compound & case & theory & remark & result \\
\hline
clean amorphous Al$_2$O$_3$ & reaction Ru(EtCp)2 → Ru(EtCp)* + EtCp* (Ru(EtCp)2 = bis(ethylcyclopentadienyl)ruthenium), 1.11 nm² cell, gas at 10 Pa & transition-state theory on optB88-vdW//r2SCAN+rVV10 & r2SCAN+rVV10 missed its lab check on sticking probabilities; includes a rearrangement of the surface; one patch of a glass that a learned potential made; the saddle covers only part of the step & Arrhenius activation energy of the reaction from the adsorbed state at 250 °C 2.17 eV; log10 of the first-order rate constant for reaction of the adsorbed species, in s⁻¹, at 250 °C -7.0; log10 of forward reaction events per site per second at 250 °C, disregarding the reverse reaction -7.0 \\
amorphous SiO$_2$ with 4.1 OH/nm² & HfCl4 adsorbed on a full inhibitor layer of acetic acid (bound by AcOH + OH* → C2H3O2* + H2O; 3.4 per nm²), 1.45 nm² cell & HSE06-D3(BJ)//r2SCAN+rVV10 & not checked against measurements; one patch of a glass that a learned potential made; the slab has a lower form & energy of molecular adsorption, with negative values meaning bound -1.37 eV \\
overlayer of Al$_2$O$_3$ on (001)-oriented GaAs terminated by arsenic atoms & model's 2 As atoms bonded to two Ga, one As and one H in the GaAs in a stack & PBEsol on HSE06 geometries & atoms' shifts narrowly missed their lab check; one small model of the interface & mean initial-state ΔBE(As 3d) relative to the GaAs interior average 0.78 eV; initial-state As 3d XPS shift (minimum, referenced to the average peak position inside the GaAs) 0.68 eV; maximum As 3d BE shift in the initial-state approximation, referenced to the mean BE inside the GaAs 0.87 eV \\
O$_2$* on hexagonal La$_2$O$_3$(0001) hydroxylated to 10.0 OH per nm² & coverage 0.83 per nm², intact & r2SCAN+rVV10 & not checked against measurements; one of several forms of this termination; the surface is metastable, as it has a lower form & adsorption energy, defined as E(adsorbate/surface) − E(surface) − E(free adsorbate) -0.23 eV \\
GaCl$_3$ adsorbate on a clean TiO$_2$(101) substrate (anatase phase) & coverage 0.86 per nm², intact & r2SCAN+rVV10 & - & sum of the net atomic Bader charges over the adsorbate -0.03 e; ΔE$_{vac}$ on adsorption 0.65 eV \\
8-cation-layer free-standing (100) slab of NaCl-type MgO (Fm-3m) & 2×2 cell, with 4 H2O taken up on each face per 35 Å² cell & r2SCAN+rVV10 & this method missed its lab check & surface energy per unit area (mean of both faces, relative to the crystal and free H2O at 0 K) -0.52 J m⁻²; reaction energy per H$_2$O taken up by the bare film (negative if exothermic) -0.984 eV \\
amorphous In-Ga-Zn-O (In:Ga:Zn = 2:1:1) & O atom (bonded to 2 In, 1 Ga and 1 Zn at 1.88 to 2.42 Å), defect-free, quenched sample 6 & HSE06 on r2SCAN geometries & such values missed their lab check; a learned potential made the glass & ¹⁷O C_Q -1.56 MHz \\
bixbyite-structure In$_2$O$_3$(111) fluorinated to 3.4 F per nm² & ligand transfer F* + SOCl2 → Cl* + SOFCl, which hands Cl to a top In atom (originally bonded to 3 O and 3 F), 1.78 nm² cell & r2SCAN+rVV10 & - & ZPE correction to E$_a$ (from the adsorbed state) 0.00 eV; zero-point contribution to the energy of the transition state above the separated reactants 0.03 eV; ΔZPE_ads (before reaction) 0.03 eV \\
aqueous species InF(H$_2$O)$_5$²⁺ & octahedral, singlet & ωB97M-V/SMD//B3LYP-D4 with no outer waters & - & Wiberg index W_In–F 0.49; smallest In–O(water) Wiberg bond index (WBI) 0.30; largest In–O(water) Wiberg bond index 0.31 \\
Mo(110), with half a layer of O in threefold hollows (2×1) & surface O atom (bonded to 3 Mo, and to W of the adsorbate; 0.1 Å above the adsorbate-free surface's top heavy atom) beside intact adsorbed WF6, coverage 0.89 per nm² & PBEsol ΔSCF on r2SCAN+rVV10 geometries & its lab check passed, but had no case like this & O 1s binding energy (referenced to the Fermi level, calibrated to one measured line) 531.50 eV \\
amorphous In-Ga-Zn oxide (In:Ga:Zn = 3:1:2) & In atom (bonded to 5 O; 2.89 Å from the defect) at interstitial H (charge -1; as a hydroxyl; nearest metals Ga at 2.4 Å, In at 2.6 Å, Zn at 2.7 Å, In at 2.7 Å and In at 2.9 Å) & r2SCAN & not checked against measurements; a learned potential made the glass; metals trap two of the electrons, and in HSE06 such forms are almost never as stable as charge +1; includes a lasting rearrangement of the glass; without the cell's charged background, about 0.2 eV higher per unit of positive charge; with the core hole its sign may differ & initial-state indium 1s core-electron binding energy minus its mean value in the film without defects -0.33 eV; initial-state indium 1s core-electron binding energy minus that of the same atom without the defect 0.06 eV \\
regular Si-O bond near the interface of nitrided SiO2 on 4H-SiC(11-20) & 0.7 Å into the amorphous SiO2 from interface 1, total charge 0, reaction: Si-O + H2O → Si-OH + H-O & RPBE & one path at one site in one model; may include a change elsewhere in the stack; not checked against measurements & energy of the initial state with respect to the neutral site plus free H$_2$O 1.57 eV; transition-state energy relative to the isolated neutral site and gas-phase H$_2$O 2.58 eV; final-state energy on the reaction path, measured from the unreacted neutral site and isolated H$_2$O 2.30 eV \\
CH$_3$CHNH adsorbed on the Rh (111) facet & - & detailed balance with unit sticking on rev-vdW-DF2 & this method missed its lab check on binding energies & common logarithm of the desorption rate coefficient k$_{des}$ in s⁻¹ at 200 °C 1.2; common logarithm of the desorption rate coefficient k$_{des}$ in s⁻¹ at 300 °C 4.1; common logarithm of the desorption rate coefficient k$_{des}$ in s⁻¹ at 400 °C 6.1 \\
Mo substituting for Ni in amorphous Ni$_{50}$Ta$_{50}$ & mean over sites & r2SCAN & not checked against measurements; a learned potential made the glass; only 2 sites gave a value; sites were chosen for an easy hop of the host's atom & impurity–vacancy binding energy with a neighboring V_Ni (positive values mean attraction) 0.23 eV \\
O2 adsorbed on fluorinated β-Ga2O3(010), with 2.9 terminal F and 8.7 bridging F per nm² & coverage 0.73 per nm², intact & r2SCAN+rVV10 & the surface is metastable, as it has a lower form & sum of the net atomic Bader charges over the adsorbate 0.01 e; ΔE$_{vac}$ on adsorption -0.19 eV; size of the Hirshfeld-partitioned spin moment on the adsorbed species 1.95 Bohr magnetons \\
aqueous oxidation of the Si-Si bond of Si(OSiH3)2(SiH3)-SiH3 (a cluster model of silicon under its native oxide) by HO2⁻ & 3 further explicit waters, etchant at 1 mol/L, multistep oxidation & ωB97M-V/C-PCM//B3LYP-D4 & this method missed its lab check & free energy of the pre-reaction complex with respect to the isolated reactants at 25 °C 18.3 kJ/mol; ΔG$_{IM}$ relative to the sum of the isolated reactants (adduct intermediate, T = 25 °C) -19.0 kJ/mol; Gibbs energy at 25 °C of the 2nd TS (forming bond Si–O, breaking bonds Si–Si and O–O) minus that of the separated reactants 9.7 kJ/mol; product-complex free energy at 25 °C, referenced to the free reactants -561.5 kJ/mol \\